Compound, Space group, System, Functional, Remark, Result
In4TeSeS2, "P1, No. 1", Cm order with 30% unlike pairs, MACE-MPA-0+D3(BJ) (machine-learned potential), -, energy per atom referenced to the Cm-ordered phase with 50% unlike pairs 14.17 meV per atom
Ag2CdSiSeTe3, "Cm, No. 8", P1 order with 50% unlike pairs, HSE06 hybrid DFT, doubtful: the differences between the cells may be largely numerical noise or rounding, energy per atom referenced to the Cm-ordered phase with 50% unlike pairs -0.057 meV per atom
Ag2HgGeSeTe3, "P1, No. 1", -, GGA-PBEsol, doubtful: a label or description may not fit the structure that was computed, energy per atom referenced to the Cm-ordered phase with 50% unlike pairs 0.189 meV per atom
MgAg2SnTe3Se, "Cm, No. 8", -, PBE0, doubtful: it includes the strain energy of another functional's geometry, energy per atom referenced to the Cm-ordered phase with 50% unlike pairs -0.425 meV per atom
Li3AsSSe3, "Amm2, No. 38", Cm order with 42% unlike pairs, GGA-PBEsol, -, energy per atom referenced to the Cm-ordered phase with 50% unlike pairs 143.1 meV per atom
Li2PbGeS3Se, "Cmc21, No. 36", Cm order with 39% unlike pairs, WC, doubtful: it includes the strain energy of another functional's geometry, energy per atom referenced to the Cm-ordered phase with 50% unlike pairs -1.386 meV per atom
Sn2SSe3, C2/m, C2/m order with 46% unlike pairs, r²SCAN0, doubtful: it includes the strain energy of another functional's geometry, energy per atom referenced to the Cm-ordered phase with 50% unlike pairs 0.024 meV per atom
Ag2CdGeSeTe3, "Aem2, No. 39", Cm order with 42% unlike pairs, r2SCAN meta-GGA, -, energy per atom referenced to the Cm-ordered phase with 50% unlike pairs 1.067 meV per atom
Sn4SeS3, "Cm, No. 8", Cm order with 40% unlike pairs, rev-vdW-DF2, -, energy per atom referenced to the Cm-ordered phase with 50% unlike pairs -1.351 meV per atom
Cu2ZnSiS3Te, Cc, -, HSE06 hybrid DFT, doubtful: it includes the strain energy of another functional's geometry, energy per atom referenced to the Cm-ordered phase with 50% unlike pairs 21.12 meV per atom
Si2GeC3, "Cm, No. 8", -, r2SCAN meta-GGA, -, energy per atom referenced to the Cm-ordered phase with 50% unlike pairs 12.18 meV per atom
BaMg2AsBi, "Cm, No. 8", Cm order with 61% unlike pairs, GGA-PBEsol, -, energy per atom referenced to the Cm-ordered phase with 50% unlike pairs -7.774 meV per atom; hole effective mass (harmonic mean over directions) 0.180 m_e